We ran r2SCAN on a neutral vacancy on the Al sublattice (10-fold site) in RuCoAl₄ (R-3m, #166) (24-atom cell) and found that its near-Fermi-level density of states (DOS, window half-width ≈ 0.4 eV) is 0.476 states/eV per atom.
When a Br atom occupying a Te lattice site in SnPtS₂Te₂ (P2/m, #10) (12.5% Br) is calculated with rev-vdW-DF2, the near-Fermi-level density of states (DOS, window half-width ≈ 0.4 eV) is 0.317 states/eV per atom.